Calculated properties

α-cristobalite SiO2(101) with 4.9 single silanols per nm², band of the Hf-O stretch of OH bonded to Hf and Ti (mixed with the Hf-O stretch of O bonded to Hf and Ti; skeletal bend at Ti bonded to three Cl and two O; one mode per cell) at the reacting site after the step Hf-O-H* + TiCl4 → Hf-O-TiCl3* + HCl (earlier: HfCl4 binds at O-H and loses Cl as HCl, then H2O replaces the grafted group's Cl with OH, releasing HCl (three times)), 1.6 nm² cell
functional: r2SCAN+rVV10
remark: not checked against measurements; the product may have lower forms
surface-normal component of the infrared intensity per cell: 7.4 km/mol

bare cubic TaN(100), distorted, C atom (bonded to 2 H and 2 C) of intact adsorbed EtCOOH, coverage 0.65 per nm²
functional: PBEsol ΔSCF on r2SCAN+rVV10 geometries
remark: its lab check passed, but had no case like this; the thin slab distorts; the surface is metastable, as it has a lower form; the slab is probably too thin, so it may be 0.4 eV off; at best metastable, as a reacted form is lower; the hole is probably overscreened in this small cell
C 1s core-level binding energy (CLBE, Fermi-level reference, aligned to one measured peak): 286.00 eV

interstitial H defect in the near-interface region of an Al₂O₃/4H-SiC(0001) stack, C-face (0001̄) 4H-SiC/a-Al₂O₃ interface 2, 3.8 Å on the Al₂O₃ side, bonded to 2 O in the +1 state and to 1 O in the -1 state
functional: HSE06 hybrid DFT
remark: one site in one model; includes a wider rearrangement of the stack; involves a charge that breaks a bond of the interface's own; the H stays a proton, with its electrons on the stack's own atoms; this method missed its lab check; includes rebonding
configuration coordinate displacement ΔQ for the +1/-1 transition: 21.8 amu^½ Å

rutile SnO2 in P42/mnm, Mn on Sn's site, charge -1, spin 2, about C2h symmetry, nucleus: Sn with 6 O at 2.04 to 2.08 Å, 3.69 Å from the atom with the most spin, mean of 4 alike
functional: DD-PBE0 on HSE06 geometries
remark: the isotropic part lacks core polarization
¹¹⁹Sn isotropic hyperfine parameter: -24.9 MHz
A_dip(¹¹⁹Sn) (A∥ = A_iso + 2A_dip): -1.03 MHz

alpha-Al2O3 in R-3c, interstitial Au, charge 0, spin 1/2, about C1 symmetry
functional: DD-PBE0 on HSE06 geometries
remark: this charge is never the stable one
net spin magnetization summed over all Al sites: 0.17 electrons
net spin magnetization summed over all Au sites: 0.24 electrons
net spin magnetization summed over all O sites: 0.59 electrons

zirconium carbide (ZrC) in Fm3̄m, cubic, vacancy-assisted Ge migration, substitutional on the C site, paired with a C vacancy, chemical potentials limited by the elemental phases or spontaneous vacancy formation, competing compounds neglected
functional: r2SCAN meta-GGA
remark: this method missed its lab check; diffusion in real samples may be far faster
activation energy of diffusion with equilibrium vacancies, Zr-rich: 2.92 eV
activation energy of diffusion with equilibrium vacancies, C-rich: 4.07 eV

tetragonal PbTiO₃(001) thin film (space group P4mm) with iron (001) top and bottom electrodes shorted together, thickness 17 cation planes, terminated by TiO₂, body-centered cubic iron strained to match the ferroelectric, abrupt junctions, single-domain state
functional: r2SCAN+rVV10
remark: not checked against measurements
through-thickness strain in the middle of the film relative to bulk strained to the same in-plane lattice: -1.1 %
average out-of-plane polar off-centering of cations relative to anions in the bulk: 0.41 Å

gaseous CoCp(C2H4), name: (cyclopentadienyl)(ethylene)cobalt
functional: G0W0@ωB97X-D3(BJ)//ωB97X-D3(BJ)
remark: not checked against measurements
binding energy of occupied level 25, counted from the highest, with levels of like energy grouped: 22.1 eV
binding energy of occupied level 26, counted from the highest, with levels of like energy grouped: 24.2 eV
binding energy of occupied level 27, counted from the highest, with levels of like energy grouped: 26.6 eV

MoO₂I₂* → MoO₂I* + I* on Mo(321) already carrying 10.8 × 10¹⁴ O adatoms/cm², in-plane cell area 1.11 nm²
functional: harmonic transition-state theory on optB88-vdW//rev-vdW-DF2
remark: the same calculation in rev-vdW-DF2 missed its lab check on clean surfaces' barriers; the layer rearranges into a higher form than its reference, and a lower one may exist; may be too fast, as any rise to the separated fragments isn't counted
log10 γ (reaction probability per gas-phase collision with the surface, no blocking by the layer, 300 °C): 0.0

aqueous conversion of [Hf(HPO4)(OH)(H2O)4]⁺ (pentagonal bipyramidal, singlet, ligand bound by 2 phosphoryl O, protonated at phosphoryl O) to [Hf(H2PO4)(OH)2(H2O)4]⁺ (pentagonal bipyramidal, singlet, ligand bound by 1 phosphoryl O, protonated at phosphoryl O ×2), balanced by liquid water; ligand, in any protonation state: phosphate
functional: PBE0-D3(BJ)/SMD//B3LYP-D4 with no outer waters
remark: not checked against measurements
standard-state Gibbs free energy change (25 °C): 13.1 kJ mol⁻¹

ZnInGaO4 in R3m, Fe on Ga's site, ordered model, charge +1, 4 unpaired electrons, no free-carrier scattering, 1e20 defects/cm³
functional: PBEsol (partly with r2SCAN force constants) + T-matrix and Boltzmann transport
remark: the same calculation in r2SCAN missed its lab check on dopants that give free carriers; the defect's scattering is probably a little low; leaves out scattering by the defect's spin or reorientation; the change in the bonds probably reaches beyond the atoms calculated; the real, disordered material conducts heat much less well
mean phonon scattering rate at 1.5 THz due solely to defect-induced IFC changes: 0.30 ns⁻¹

p(2×2) buckled-dimer reconstruction of clean Ge(100), band of the Hf-Cl stretch of Cl bonded to Ge and Hf (one mode per cell) at the reacting site after the step HfCl4 → HfCl3* + Cl*, in-plane cell area of 1.3 nm²
functional: r2SCAN+rVV10
remark: not checked against measurements; the product may have lower forms
surface-normal component of the infrared intensity per cell: 0.6 km/mol